Computed values

According to r2SCAN, wurtzite GaN with Sr on 8.33% of the cation sites and Ge on 8.33% of the cation sites (stress-free, one quasi-random Ga40Sr4Ge4N48 cell, lowest unconstrained path found for polarization reversal in 48 formula units) (remark: not checked against measurements) has an energy barrier to polarisation reversal, ΔEb of 84.0 meV per formula unit.
According to r2SCAN, wurtzite Al0.75Sc0.25N alloyed with Zn and Zr at 4.17% and 4.17% of the cation sites, respectively (no applied stress, one quasirandom Al32Sc12Zr2Zn2N48 supercell, lowest-energy route found for polarity inversion of 48 f.u., path unconstrained) (remark: not checked against measurements) has an energy barrier to polarisation reversal, ΔEb of 65.9 meV per formula unit.
At the PBEsol level, polar orthorhombic (Pca21) ZrO2 with In on 6.25% of the cation sites and compensating vacancies on 1.56% of the O sites ((001) film at -2% biaxial strain, one quasi-random Zr30In2O63 cell, uniform polarization reversal with the polar and spacer layers swapping roles) (remark: not checked against measurements) shows an energy barrier to polarisation reversal, ΔEb of 36.0 meV per formula unit, an energy of the switched state relative to the initial state, with the dopant sites unchanged of 14.7 meV per formula unit and a spontaneous polarization Ps (half the switched charge along c) of 55.7 μC/cm².
According to r2SCAN, polar orthorhombic (Pca21) HfO2 with Be on 3.12% of the cation sites and compensating vacancies on 1.56% of the O sites ((001) film at +2% biaxial strain, one quasi-random Hf31BeO63 cell, lowest unconstrained path found for polarization reversal in 32 formula units) (remark: not checked against measurements; the path passes a structure below both polar states) has an energy barrier to polarisation reversal, ΔEb of 15.6 meV per formula unit.